Computed values

## 5-atom Sn cluster on the hydroxylated α-Al<sub>2</sub>O<sub>3</sub>(0001) surface (bridging OH density 15.3 nm⁻²), most stable structure located, not reacted with the substrate
r2SCAN+rVV10 results
remark: this method missed its lab check
binding energy per atom relative to isolated adatoms (positive = bound): 1.33 eV
per-atom atomization energy of the supported cluster, to free atoms and the bare surface: 2.70 eV
dissociation energy into adsorbed 3-atom and 2-atom clusters: 2.74 eV